DFT results

compound, space group, case, method, remark, result
wurtzite indium(III) antimonide(10-10) slab, -, 12.0-Å-thick slab, GGA-PBEsol, -, surface energy 0.38 J/m2
Cd2AlCr3S8, R-3m, -, GGA-PBE, -, G_VRH 33.17 GPa; Hill Young's modulus EH 87.60 GPa; highest phonon frequency at q = 0 for the cell used in the calculation 386.1 cm^-1; maximum site-projected spin moment 2.709 μB; mixing enthalpy with respect to Fd-3m CdCr2S4 and Fd-3m CdAl2S4 -2.285 meV/atom; polycrystalline Poisson's ratio ν (Hill average) 0.321
Mg2TiGeO6, R3, "F on the O site (site 2 of 2), 1-in-24 replacement", GGA-PBE, -, ΔE_sub 0.30 eV
ThCr2Si2-type SrCo2P2(101) slab, -, 7.1-Å-thick slab, GGA-PBE, doubtful: it includes the strain energy of another functional's geometry, surface energy 1.09 J/m2
marcasite-type nickel diantimonide(010) slab, -, 9.4-Å-thick slab, LDA, -, mean density of states in a window of roughly ±0.2 eV centred on EF 0.534 states/eV per atom
Ba2CaNBi, P4/mmm, -, LDA, -, volume 29.0 Å^3/atom
Cd3Zn3S4Se2, P3m1, -, HSE06@PBE, -, calculated widest band gap in the vicinity of the Fermi level 1.528 eV; calculated E_gap (HOMO-LUMO) 1.528 eV
In2Al4As3P3, P3m1, -, GGA-PBE, -, directionally averaged hole effective mass (harmonic mean) 0.247 mₑ